Relaxed structures from a DFT study of Na on Sn's site in Zn2SnO4 (P4122)

They can include metastable forms and reference structures, such as a clean host or a free molecule. Learned potentials proposed many of the starting structures, and made any amorphous part.

A periodic cell (NaO160Sn39Zn80, charge -3), relaxed in r2SCAN with forces of up to 0.14 eV/Å left:
280
Lattice="6.133 12.266 -8.6148 6.133 12.266 8.6148 12.266 -6.133 -8.6148" pbc="T T T"
Zn 17.055 6.13 -15.087
O 18.333 7.699 -15.066
O 16.804 3.194 -12.994
O 16.828 6.071 -12.962
O 16.815 9.344 -12.996
Sn 15.333 4.701 -12.921
O 13.827 6.071 -12.871
Zn 18.407 10.889 -12.918
O 13.855 9.327 -12.846
O 19.964 9.356 -12.822
Zn 16.848 7.696 -11.851
O 12.327 10.674 -10.865
O 15.195 10.678 -10.853
Zn 13.647 -0.028 -10.758
Sn 13.695 3.061 -10.773
O 12.323 4.563 -10.825
O 15.186 4.559 -10.848
Zn 13.642 6.129 -10.768
Sn 13.697 9.193 -10.775
Sn 19.834 9.208 -10.768
O 18.457 10.709 -10.806
Zn 19.785 12.27 -10.767
O 12.324 1.563 -10.719
O 15.194 1.592 -10.684
O 12.326 7.686 -10.724
O 15.194 7.707 -10.685
O 18.455 7.708 -10.702
O 18.469 13.842 -10.716
O 21.334 13.854 -10.681
Zn 10.708 4.564 -9.695
Zn 16.834 4.583 -9.685
Zn 10.71 10.727 -9.671
Zn 16.831 10.72 -9.69
O 13.664 -3.123 -8.709
O 13.825 0.083 -8.661
O 13.84 2.941 -8.702
O 13.827 6.197 -8.669
O 7.705 9.012 -8.7
O 13.837 9.067 -8.702
O 7.537 12.173 -8.725
O 13.842 12.333 -8.695
O 19.973 12.337 -8.664
Zn 12.117 13.64 -8.666
O 19.981 15.201 -8.695
Zn 12.417 -4.756 -8.565
O 10.705 0.05 -8.563
Zn 12.265 1.371 -8.617
Sn 15.329 1.438 -8.614
O 10.702 6.169 -8.561
O 16.826 6.203 -8.558
Sn 9.2 7.546 -8.617
Zn 12.257 7.517 -8.613
Zn 18.4 7.52 -8.604
Sn 15.324 7.576 -8.613
O 16.836 12.337 -8.567
Zn 18.398 13.65 -8.618
Sn 15.317 13.703 -8.618
Sn 21.475 13.711 -8.615
O 10.69 2.919 -8.531
O 10.697 9.01 -8.529
O 16.816 9.066 -8.534
O 10.863 12.172 -8.503
O 16.835 15.191 -8.536
Zn 13.818 -1.596 -7.566
Zn 7.689 10.727 -7.559
Zn 7.693 4.563 -7.54
Zn 13.822 4.579 -7.538
Zn 19.959 10.715 -7.53
Zn 13.761 10.751 -7.543
Zn 19.963 16.85 -7.537
O 9.336 -4.552 -6.534
Sn 10.846 -3.066 -6.459
Zn 10.891 -0.003 -6.457
O 9.338 1.575 -6.546
O 12.208 1.568 -6.51
O 15.462 1.593 -6.545
Sn 10.834 3.062 -6.461
Zn 10.883 6.133 -6.459
Zn 17.026 6.142 -6.457
O 6.071 7.69 -6.508
O 9.342 7.679 -6.541
O 12.203 7.688 -6.507
O 15.463 7.714 -6.548
O 18.34 7.713 -6.512
Sn 4.702 9.197 -6.452
Sn 10.826 9.2 -6.46
Sn 16.956 9.209 -6.463
Zn 10.789 12.297 -6.545
Zn 17.013 12.27 -6.465
O 12.228 13.83 -6.494
O 15.48 13.841 -6.545
O 18.344 13.838 -6.518
O 21.603 13.848 -6.546
Sn 10.793 15.294 -6.509
Sn 16.962 15.331 -6.467
Zn 17.01 18.392 -6.463
O 9.338 -1.574 -6.37
O 12.198 -1.549 -6.381
O 9.34 4.544 -6.381
O 12.205 4.564 -6.407
O 15.463 4.557 -6.379
O 9.304 10.628 -6.352
O 6.071 10.678 -6.362
O 12.213 10.67 -6.351
O 15.454 10.692 -6.386
O 18.329 10.71 -6.424
O 9.415 13.823 -6.355
O 12.196 16.834 -6.371
O 15.465 16.815 -6.38
O 18.337 16.833 -6.412
O 21.597 16.812 -6.37
Zn 7.685 1.554 -5.378
Zn 13.828 1.551 -5.38
Zn 7.697 7.696 -5.387
Zn 13.819 7.698 -5.381
Zn 7.754 13.822 -5.414
Zn 13.803 13.815 -5.398
Zn 19.957 13.823 -5.384
Zn 19.964 19.955 -5.392
O 10.702 -0.055 -4.35
O 4.569 3.218 -4.405
O 10.694 3.205 -4.391
O 16.81 3.204 -4.396
O 4.565 6.077 -4.371
O 10.702 6.065 -4.356
O 16.818 6.083 -4.379
O 10.674 9.311 -4.38
O 16.805 9.331 -4.403
O 16.837 12.202 -4.372
O 10.714 15.514 -4.368
O 16.829 15.468 -4.394
O 16.829 18.331 -4.362
O 10.692 18.357 -4.353
Zn 6.132 -1.382 -4.314
Sn 9.201 -1.429 -4.303
O 7.702 -0.064 -4.261
Zn 6.127 4.749 -4.31
Sn 9.197 4.699 -4.31
Sn 15.334 4.704 -4.305
Zn 12.266 4.754 -4.304
O 7.701 6.073 -4.263
O 13.828 6.072 -4.254
Sn 9.201 10.828 -4.302
Sn 15.335 10.827 -4.31
Zn 6.135 10.889 -4.298
Zn 12.264 10.899 -4.316
Zn 18.413 10.872 -4.299
O 10.71 12.171 -4.31
O 19.976 12.223 -4.261
Sn 9.205 16.961 -4.316
Zn 12.25 17.002 -4.317
Sn 15.328 16.955 -4.311
Zn 18.396 17.019 -4.311
O 13.83 18.327 -4.252
O 13.837 -0.05 -4.238
O 7.724 3.204 -4.234
O 13.843 3.208 -4.222
O 7.706 9.324 -4.206
O 13.848 9.33 -4.215
O 19.951 9.383 -4.247
O 7.694 12.196 -4.225
O 13.848 12.208 -4.236
O 13.863 15.456 -4.215
O 19.972 15.476 -4.227
Zn 10.703 13.837 -3.282
Zn 4.514 1.55 -3.2
Zn 10.706 1.56 -3.222
Zn 4.571 7.679 -3.226
Zn 10.707 7.686 -3.228
Zn 16.864 7.69 -3.219
Zn 16.844 13.811 -3.24
Zn 10.717 19.963 -3.23
Zn 16.833 19.958 -3.231
O 2.854 1.559 -2.258
O 6.201 1.564 -2.163
Sn 7.557 3.062 -2.154
O 2.941 4.59 -2.237
O 6.204 4.579 -2.233
O 9.067 4.555 -2.246
O 12.33 4.569 -2.202
O 15.208 4.56 -2.233
Zn 7.506 6.128 -2.155
Sn 13.707 9.196 -2.151
O 6.186 10.698 -2.193
O 9.056 10.674 -2.221
O 12.333 10.692 -2.195
O 15.206 10.681 -2.235
O 18.468 10.7 -2.246
Zn 7.51 12.272 -2.156
Zn 13.647 12.26 -2.159
Sn 13.7 15.324 -2.157
O 9.06 16.835 -2.228
O 12.334 16.83 -2.195
O 15.201 16.809 -2.236
Zn 13.642 18.397 -2.16
Sn 13.706 21.467 -2.154
Zn 7.477 -0.006 -2.141
O 9.068 1.584 -2.079
Sn 13.712 3.076 -2.15
Zn 13.657 6.134 -2.147
O 6.189 7.697 -2.095
O 9.055 7.7 -2.065
O 12.326 7.694 -2.1
O 15.188 7.701 -2.069
O 18.439 7.698 -2.122
Sn 7.559 9.197 -2.145
Sn 19.873 9.162 -2.106
O 12.323 13.829 -2.103
O 15.203 13.839 -2.068
O 9.062 13.853 -2.066
O 15.192 19.945 -2.076
O 12.329 19.958 -2.101
Zn 10.701 4.565 -1.08
Zn 16.908 4.619 -1.068
Zn 10.709 10.704 -1.081
Zn 16.892 10.68 -1.087
Zn 10.709 16.844 -1.082
Zn 4.581 4.538 -1.05
O 7.755 2.95 -0.102
O 7.709 9.053 -0.076
O 13.834 9.051 -0.08
O 7.697 12.327 -0.053
O 13.833 12.318 -0.055
O 7.713 15.2 -0.081
O 13.852 15.182 -0.085
O 13.834 18.434 -0.055
Na 3.068 1.389 0.001
O 4.567 6.215 0.045
O 7.693 6.182 -0.048
O 10.701 6.185 0.05
O 13.834 6.197 -0.05
Zn 6.13 7.503 0.005
Zn 12.27 7.507 -0.001
Sn 9.194 7.551 0.002
Sn 15.351 7.569 0.004
Zn 12.266 13.639 -0.008
Sn 9.2 13.7 0
Sn 15.338 13.684 -0.002
Zn 12.277 19.78 0.002
O 4.739 3.01 0.093
O 16.826 6.2 0.082
O 10.683 9.049 0.078
O 4.547 9.075 0.086
O 16.78 9.083 0.103
O 10.698 12.322 0.054
O 10.69 15.195 0.083
O 10.704 18.464 0.051
O 10.694 21.339 0.089
Zn 7.638 4.547 1.085
Zn 7.688 10.709 1.083
Zn 13.837 10.695 1.075
Zn 4.745 6.108 2.143
O 6.066 7.696 2.1
O 9.338 7.698 2.068
O 12.204 7.687 2.099
Sn 10.835 9.193 2.147
O 9.335 13.849 2.067
O 12.211 13.834 2.088
O 3.192 4.589 2.238
Sn 4.698 9.199 2.157
O 6.065 10.7 2.198
O 9.341 10.672 2.222
O 12.211 10.69 2.193
Zn 10.89 12.264 2.156
Sn 10.83 15.333 2.156
O 9.343 16.832 2.229
O 12.21 16.829 2.197
Zn 10.886 18.394 2.155
Zn 7.683 7.679 3.233
Zn 7.694 13.843 3.281
O 10.691 9.319 4.207
O 10.707 12.191 4.225
Sn 9.197 10.826 4.301
Zn 6.136 10.909 4.319
O 7.692 12.175 4.309
Sn 9.196 16.958 4.318
O 7.721 9.312 4.381
O 9.095 10.629 6.352
O 6.187 10.672 6.351
Zn 7.615 12.299 6.546

A periodic cell (NaO160Sn39Zn80, charge -1), relaxed in r2SCAN:
280
Lattice="6.133 12.266 -8.6148 6.133 12.266 8.6148 12.266 -6.133 -8.6148" pbc="T T T"
Zn 17.064 6.142 -15.092
O 18.359 7.709 -15.149
O 16.833 3.209 -13.016
O 16.849 6.074 -12.986
O 16.802 9.332 -12.986
Sn 15.345 4.705 -12.93
O 13.839 6.072 -12.873
Zn 18.397 10.894 -12.907
O 13.832 9.337 -12.828
O 19.955 9.349 -12.821
Zn 16.843 7.681 -11.837
O 15.197 4.56 -10.86
Zn 13.648 -0.015 -10.765
Sn 13.706 3.061 -10.78
O 12.331 4.561 -10.834
Zn 13.646 6.127 -10.77
Sn 13.692 9.193 -10.758
Sn 19.828 9.201 -10.763
O 12.303 10.684 -10.801
O 15.171 10.692 -10.835
O 18.449 10.702 -10.806
Zn 19.777 12.265 -10.761
O 12.329 1.565 -10.727
O 15.203 1.592 -10.686
O 12.321 7.689 -10.718
O 15.19 7.708 -10.679
O 18.45 7.7 -10.699
O 18.461 13.837 -10.71
O 21.33 13.845 -10.681
Zn 10.663 10.56 -9.758
Zn 10.714 4.547 -9.705
Zn 16.834 4.577 -9.681
Zn 16.83 10.697 -9.687
O 13.62 -3.073 -8.736
O 13.828 0.088 -8.668
O 13.846 2.942 -8.706
O 13.829 6.189 -8.666
O 7.713 8.98 -8.707
O 13.838 9.067 -8.689
O 8.44 11.936 -8.669
O 19.966 12.33 -8.662
O 13.743 12.377 -8.663
O 19.981 15.192 -8.694
Zn 12.255 -4.516 -8.639
O 10.707 0.053 -8.564
Zn 12.267 1.382 -8.62
Sn 15.334 1.445 -8.611
O 10.711 6.145 -8.556
O 16.828 6.194 -8.554
Sn 9.204 7.506 -8.616
Zn 12.261 7.494 -8.609
Zn 18.398 7.51 -8.6
Sn 15.327 7.566 -8.606
O 9.959 11.937 -8.558
O 16.808 12.318 -8.566
Zn 18.392 13.637 -8.617
Sn 15.317 13.693 -8.623
Sn 21.471 13.703 -8.616
Zn 12.272 13.873 -8.59
O 10.692 2.913 -8.532
O 10.696 8.978 -8.522
O 16.815 9.057 -8.526
O 16.828 15.177 -8.54
Zn 13.796 -1.552 -7.549
Zn 7.693 4.545 -7.541
Zn 13.834 4.572 -7.531
Zn 7.739 10.557 -7.469
Zn 13.771 10.741 -7.538
Zn 19.956 10.706 -7.532
Zn 19.966 16.831 -7.532
O 15.456 13.838 -6.555
O 21.608 13.852 -6.551
O 9.347 -4.56 -6.537
Zn 10.883 -0.002 -6.455
O 9.34 1.566 -6.548
O 12.208 1.562 -6.509
O 15.468 1.596 -6.537
Sn 10.836 3.057 -6.46
Zn 10.902 6.119 -6.454
Zn 17.037 6.131 -6.451
O 6.083 7.699 -6.519
O 9.343 7.669 -6.539
O 12.217 7.692 -6.501
O 15.471 7.701 -6.539
O 18.343 7.704 -6.507
Sn 4.708 9.198 -6.472
Sn 16.959 9.196 -6.455
O 12.112 10.756 -6.47
Zn 10.656 12.301 -6.507
Zn 17.005 12.261 -6.466
O 12.165 13.771 -6.547
O 18.334 13.825 -6.521
Sn 10.783 15.314 -6.472
Sn 16.959 15.323 -6.471
Zn 17.02 18.384 -6.465
Sn 10.831 -3.06 -6.437
O 9.324 -1.579 -6.357
O 12.188 -1.553 -6.371
O 9.342 4.539 -6.381
O 12.216 4.555 -6.401
O 15.478 4.557 -6.366
Sn 10.828 9.179 -6.445
O 6.096 10.691 -6.43
O 15.444 10.678 -6.388
O 18.323 10.704 -6.423
O 9.384 13.85 -6.381
O 12.2 16.822 -6.358
O 15.468 16.812 -6.384
O 18.342 16.82 -6.415
O 21.625 16.832 -6.388
O 9.308 10.586 -6.275
Zn 7.687 1.543 -5.391
Zn 13.827 1.554 -5.379
Zn 7.697 7.681 -5.379
Zn 13.833 7.687 -5.373
Zn 7.736 13.817 -5.389
Zn 13.779 13.8 -5.417
Zn 19.956 13.824 -5.393
Zn 19.963 19.958 -5.381
O 4.569 3.214 -4.406
O 10.695 3.197 -4.39
O 16.841 3.219 -4.373
O 4.571 6.083 -4.379
O 10.71 6.059 -4.357
O 10.716 9.312 -4.364
O 16.806 9.321 -4.391
O 16.827 12.202 -4.378
O 10.703 15.503 -4.364
O 16.827 15.46 -4.401
O 10.686 18.349 -4.353
O 16.834 18.319 -4.368
Zn 6.122 -1.389 -4.312
Sn 9.188 -1.429 -4.29
O 10.688 -0.06 -4.344
Sn 9.204 4.692 -4.313
Zn 12.276 4.744 -4.301
Sn 15.345 4.702 -4.298
Zn 6.129 4.751 -4.318
O 7.705 6.062 -4.26
O 16.842 6.075 -4.349
O 19.956 9.375 -4.253
Sn 15.332 10.825 -4.314
Zn 6.146 10.878 -4.305
Zn 12.257 10.908 -4.345
Zn 18.41 10.888 -4.317
O 10.695 12.178 -4.316
O 13.83 12.196 -4.266
O 19.976 12.222 -4.265
Sn 15.327 16.945 -4.315
Sn 9.192 16.964 -4.304
Zn 12.25 17.008 -4.305
Zn 18.405 17.011 -4.317
O 13.834 18.323 -4.254
O 7.68 -0.063 -4.24
O 13.827 -0.05 -4.235
O 7.721 3.189 -4.236
O 13.857 3.206 -4.215
O 13.84 6.068 -4.246
O 7.708 9.315 -4.198
O 13.83 9.342 -4.233
Sn 9.211 10.807 -4.245
O 7.698 12.184 -4.228
O 13.852 15.44 -4.233
O 19.988 15.476 -4.237
Zn 10.695 13.831 -3.256
Zn 4.526 1.549 -3.224
Zn 10.707 1.558 -3.221
Zn 4.574 7.687 -3.235
Zn 10.716 7.673 -3.219
Zn 16.888 7.681 -3.203
Zn 16.843 13.812 -3.242
Zn 16.838 19.938 -3.245
Zn 10.705 19.957 -3.232
O 18.459 10.694 -2.263
O 2.877 1.589 -2.233
Sn 7.562 3.065 -2.172
O 9.072 4.544 -2.249
O 2.945 4.589 -2.246
O 6.206 4.574 -2.239
O 12.339 4.566 -2.201
O 15.223 4.555 -2.224
Zn 7.512 6.125 -2.156
Sn 13.703 9.195 -2.158
O 6.184 10.692 -2.194
O 9.054 10.664 -2.191
O 12.33 10.69 -2.205
O 15.197 10.684 -2.245
Zn 13.639 12.256 -2.167
Sn 13.699 15.314 -2.166
O 9.054 16.828 -2.226
O 12.333 16.823 -2.202
O 15.2 16.796 -2.245
Zn 13.642 18.385 -2.165
Sn 13.712 21.447 -2.168
Zn 7.465 0.003 -2.138
O 6.167 1.567 -2.076
O 9.048 1.567 -2.078
Sn 13.711 3.067 -2.146
Zn 13.668 6.126 -2.15
O 18.497 7.643 -2.069
O 6.185 7.687 -2.094
O 9.057 7.695 -2.066
O 12.342 7.681 -2.099
O 15.209 7.712 -2.067
Sn 7.551 9.187 -2.137
Sn 19.877 9.185 -2.146
Zn 7.497 12.265 -2.148
O 9.054 13.843 -2.067
O 12.321 13.822 -2.109
O 15.199 13.828 -2.077
O 15.199 19.937 -2.077
O 12.325 19.962 -2.11
Zn 4.594 4.576 -1.066
Zn 10.709 4.559 -1.081
Zn 16.899 4.614 -1.074
Zn 10.723 10.699 -1.068
Zn 16.876 10.718 -1.107
Zn 10.708 16.836 -1.082
O 7.765 2.967 -0.1
O 7.697 6.182 -0.051
O 13.864 6.179 -0.051
O 7.708 9.04 -0.073
O 13.838 9.043 -0.085
O 7.695 12.323 -0.052
O 13.835 12.311 -0.061
O 7.709 15.192 -0.078
O 13.85 15.174 -0.093
O 13.829 18.415 -0.064
Na 3.06 1.716 0
O 10.71 6.177 0.048
O 16.922 6.253 0.047
Zn 6.13 7.501 0.01
Sn 9.202 7.544 0
Zn 12.279 7.492 -0.007
Sn 15.347 7.567 0.004
Zn 12.269 13.636 -0.012
Sn 9.2 13.694 -0.001
Sn 15.336 13.682 -0.007
O 10.704 18.46 0.048
Zn 12.274 19.764 -0.009
O 4.772 3.053 0.119
O 4.564 6.213 0.057
O 10.697 9.036 0.072
O 4.555 9.072 0.094
O 16.762 9.111 0.104
O 10.702 12.321 0.051
O 10.69 15.19 0.079
O 10.694 21.34 0.074
Zn 7.651 4.579 1.101
Zn 7.679 10.701 1.068
Zn 13.834 10.694 1.067
O 6.068 7.686 2.104
O 9.348 7.692 2.066
O 12.221 7.677 2.091
Sn 10.851 9.181 2.135
Zn 10.899 12.26 2.146
O 9.342 13.841 2.066
O 12.213 13.829 2.086
Zn 10.892 18.397 2.148
O 3.18 4.584 2.245
Zn 4.743 6.115 2.153
Sn 4.71 9.198 2.166
O 6.076 10.698 2.21
O 9.348 10.661 2.191
O 12.215 10.686 2.192
Sn 10.833 15.329 2.151
O 9.343 16.828 2.227
O 12.211 16.828 2.196
Zn 7.689 7.669 3.223
Zn 7.702 13.835 3.256
O 10.694 9.311 4.196
Sn 9.191 10.807 4.245
O 10.703 12.182 4.228
Zn 6.147 10.912 4.35
O 7.708 12.181 4.316
Sn 9.204 16.967 4.305
O 7.687 9.312 4.366
O 9.095 10.59 6.276
O 6.293 10.759 6.473
Zn 7.744 12.304 6.508

A periodic cell (NaO160Sn39Zn80, charge +1), relaxed in r2SCAN with forces of up to 0.13 eV/Å left:
280
Lattice="6.133 12.266 -8.6148 6.133 12.266 8.6148 12.266 -6.133 -8.6148" pbc="T T T"
Zn 16.927 6.114 -15.031
O 18.241 7.609 -15.016
O 16.802 3.206 -12.998
O 16.806 9.342 -12.982
Sn 15.309 4.697 -12.9
O 13.817 6.074 -12.859
O 16.807 6.07 -12.949
Zn 18.393 10.903 -12.899
O 13.844 9.337 -12.838
O 19.973 9.341 -12.847
Zn 16.828 7.698 -11.826
O 12.317 10.689 -10.856
Zn 13.652 -0.003 -10.772
Sn 13.683 3.067 -10.772
O 12.317 4.569 -10.826
O 15.179 4.561 -10.84
Zn 13.632 6.135 -10.754
Sn 13.691 9.2 -10.767
Sn 19.825 9.194 -10.78
O 15.178 10.695 -10.843
O 18.454 10.7 -10.819
Zn 19.771 12.267 -10.771
O 12.321 1.56 -10.723
O 15.186 1.593 -10.691
O 12.316 7.699 -10.708
O 15.181 7.715 -10.675
O 18.452 7.696 -10.717
O 18.459 13.837 -10.716
O 21.328 13.85 -10.684
Zn 10.705 4.559 -9.698
Zn 16.834 4.593 -9.684
Zn 10.754 10.683 -9.661
Zn 16.831 10.716 -9.695
Zn 12.086 -4.712 -8.674
O 13.819 0.142 -8.678
O 13.843 2.964 -8.703
O 13.827 6.205 -8.657
O 7.725 9.03 -8.686
O 13.827 9.077 -8.689
O 19.953 12.331 -8.673
O 13.813 12.353 -8.677
O 19.973 15.196 -8.694
O 10.704 0.057 -8.558
Zn 12.249 1.418 -8.622
Sn 15.342 1.478 -8.623
O 16.823 6.207 -8.56
Sn 9.216 7.521 -8.62
Zn 12.265 7.512 -8.609
Zn 18.393 7.52 -8.621
Sn 15.325 7.582 -8.604
O 16.817 12.331 -8.565
Zn 18.384 13.647 -8.618
Zn 12.204 13.664 -8.62
Sn 15.32 13.71 -8.617
Sn 21.454 13.7 -8.621
O 10.694 2.923 -8.525
O 10.714 6.162 -8.545
O 10.689 9.016 -8.514
O 16.809 9.073 -8.533
O 10.939 12.138 -8.453
O 16.816 15.195 -8.532
Zn 19.946 10.706 -7.551
Zn 7.701 4.565 -7.539
Zn 13.827 4.591 -7.527
Zn 13.785 10.744 -7.543
Zn 19.927 16.833 -7.537
Zn 13.821 -1.263 -7.357
Zn 7.658 10.173 -7.164
O 9.305 -4.556 -6.534
Zn 10.856 0.009 -6.45
O 9.337 1.576 -6.546
O 12.206 1.556 -6.507
O 15.469 1.599 -6.544
Sn 10.837 3.062 -6.451
Zn 17.025 6.142 -6.461
O 6.09 7.741 -6.523
O 9.314 7.715 -6.544
O 12.208 7.69 -6.495
O 15.468 7.713 -6.534
O 18.327 7.712 -6.529
Sn 16.953 9.209 -6.466
Zn 10.868 12.282 -6.48
Zn 17.002 12.274 -6.468
O 12.223 13.836 -6.489
O 15.467 13.843 -6.543
O 18.327 13.837 -6.52
O 21.584 13.836 -6.545
Sn 10.802 15.307 -6.506
Sn 16.951 15.335 -6.461
Zn 17.001 18.395 -6.463
Sn 10.815 -3.071 -6.419
O 9.333 -1.584 -6.368
O 12.18 -1.562 -6.376
O 9.344 4.554 -6.374
O 12.214 4.56 -6.393
O 15.478 4.57 -6.36
Zn 10.894 6.117 -6.449
Sn 4.647 9.181 -6.442
Sn 10.837 9.18 -6.444
O 6.025 10.692 -6.388
O 12.185 10.711 -6.356
O 15.451 10.691 -6.37
O 18.324 10.712 -6.42
O 9.424 13.732 -6.432
O 12.189 16.832 -6.386
O 15.454 16.82 -6.378
O 18.327 16.835 -6.405
O 21.589 16.839 -6.373
O 9.317 10.642 -6.35
Zn 7.682 1.56 -5.387
Zn 13.825 1.58 -5.374
Zn 13.83 7.691 -5.372
Zn 7.727 13.817 -5.416
Zn 13.819 13.831 -5.376
Zn 19.928 13.83 -5.383
Zn 19.922 19.959 -5.363
Zn 7.688 7.652 -5.346
O 10.692 -0.054 -4.351
O 4.547 3.221 -4.416
O 10.692 3.203 -4.385
O 16.845 3.229 -4.372
O 4.584 6.102 -4.397
O 10.695 6.072 -4.357
O 10.684 9.328 -4.375
O 16.824 9.338 -4.386
O 10.709 12.198 -4.378
O 16.839 12.206 -4.357
O 10.692 15.487 -4.399
O 16.814 15.477 -4.391
O 16.822 18.345 -4.363
Zn 6.132 -1.378 -4.317
Sn 9.189 -1.422 -4.293
O 7.691 -0.056 -4.257
O 13.835 -0.054 -4.261
Zn 6.129 4.742 -4.31
Sn 9.199 4.688 -4.298
Sn 15.344 4.716 -4.291
Zn 12.265 4.757 -4.299
O 16.856 6.083 -4.331
O 19.962 9.374 -4.301
Sn 9.205 10.829 -4.274
Sn 15.336 10.838 -4.301
Zn 6.111 10.906 -4.269
Zn 12.275 10.882 -4.285
Zn 18.403 10.899 -4.323
O 7.694 12.19 -4.251
O 19.962 12.22 -4.259
Sn 9.212 16.968 -4.289
Zn 12.258 17.006 -4.323
Sn 15.323 16.973 -4.305
Zn 18.381 17.027 -4.306
O 10.7 18.356 -4.345
O 7.711 3.201 -4.232
O 13.856 3.22 -4.214
O 7.697 6.059 -4.245
O 13.838 6.08 -4.237
O 7.703 9.336 -4.228
O 13.84 9.343 -4.218
O 13.839 12.209 -4.238
O 13.849 15.476 -4.215
O 19.966 15.477 -4.227
O 13.824 18.349 -4.246
Zn 10.713 13.846 -3.259
Zn 4.531 1.561 -3.235
Zn 10.695 1.561 -3.218
Zn 4.568 7.687 -3.22
Zn 10.702 7.68 -3.216
Zn 16.827 7.707 -3.223
Zn 16.834 13.832 -3.236
Zn 10.711 19.963 -3.225
Zn 16.842 19.955 -3.232
O 2.961 4.574 -2.282
Zn 7.478 0.006 -2.152
O 2.822 1.519 -2.226
Sn 7.543 3.061 -2.16
O 9.055 4.546 -2.235
O 6.189 4.574 -2.23
O 12.326 4.57 -2.203
O 15.204 4.561 -2.224
Zn 13.638 6.134 -2.15
Sn 19.918 9.189 -2.248
O 6.187 10.698 -2.2
O 9.059 10.682 -2.221
O 12.323 10.708 -2.206
O 15.206 10.682 -2.23
O 18.494 10.66 -2.213
Zn 13.65 12.281 -2.155
Sn 13.695 15.345 -2.151
O 9.051 16.824 -2.226
O 12.324 16.849 -2.206
O 15.192 16.833 -2.232
Zn 13.629 18.42 -2.173
O 6.166 1.564 -2.124
O 9.046 1.58 -2.073
Sn 13.7 3.07 -2.147
Zn 7.502 6.122 -2.144
O 6.186 7.697 -2.099
O 9.051 7.706 -2.07
O 12.332 7.705 -2.097
Sn 7.557 9.192 -2.148
Sn 13.702 9.208 -2.149
Zn 7.505 12.268 -2.148
O 9.061 13.84 -2.088
O 12.322 13.84 -2.108
O 15.195 13.851 -2.068
O 12.332 20.025 -2.09
O 15.195 20 -2.063
Sn 13.724 21.507 -2.134
O 15.204 7.719 -2.041
O 18.476 7.718 -2.024
Zn 10.695 4.569 -1.08
Zn 16.847 4.561 -1.082
Zn 10.708 10.701 -1.062
Zn 16.866 10.723 -1.087
Zn 10.707 16.84 -1.081
Zn 4.599 4.555 -1.046
Na 3.223 1.278 -0.097
O 7.708 2.925 -0.091
O 1.771 3.39 -0.14
O 13.82 6.186 -0.051
O 7.703 9.055 -0.082
O 13.828 9.074 -0.077
O 7.698 12.331 -0.058
O 13.833 12.324 -0.059
O 7.71 15.192 -0.095
O 13.848 15.192 -0.084
O 13.827 18.449 -0.063
O 7.684 6.184 -0.048
Zn 6.127 7.506 0.007
Zn 12.239 7.504 -0.008
Sn 9.183 7.555 0.001
Sn 15.281 7.579 0.027
O 10.702 12.325 0.047
Zn 12.265 13.645 -0.011
Sn 9.204 13.7 -0.019
Sn 15.333 13.697 -0.001
O 10.697 18.467 0.049
Zn 12.257 19.763 -0.017
O 4.698 2.962 0.08
O 4.549 6.212 0.055
O 10.688 6.186 0.051
O 16.83 6.196 0.066
O 10.682 9.048 0.078
O 4.561 9.084 0.087
O 16.816 9.063 0.112
O 10.692 15.195 0.068
O 10.683 21.334 0.097
O 1.426 2.292 0.66
Zn 7.651 4.558 1.084
Zn 7.688 10.711 1.068
Zn 13.821 10.722 1.087
O 9.348 13.848 2.047
O 6.07 7.706 2.11
O 9.329 7.71 2.07
O 12.198 7.69 2.093
Sn 10.83 9.195 2.146
Zn 10.891 12.268 2.143
O 12.21 13.834 2.085
Sn 10.839 15.335 2.135
Zn 10.912 18.398 2.134
Zn 4.763 6.131 2.157
Sn 4.702 9.205 2.16
O 6.066 10.704 2.189
O 9.339 10.675 2.221
O 12.203 10.694 2.206
O 9.345 16.833 2.203
O 12.214 16.838 2.196
O 3.208 4.577 2.261
Zn 7.686 7.693 3.237
Zn 7.699 13.848 3.165
O 10.679 9.329 4.218
O 7.685 12.185 4.243
O 10.698 12.204 4.233
Sn 9.215 10.828 4.286
Zn 6.134 10.867 4.277
Sn 9.212 17.003 4.266
O 7.703 9.356 4.41
Zn 7.571 12.356 6.244
O 9.065 10.736 6.391
O 6.272 10.809 6.492
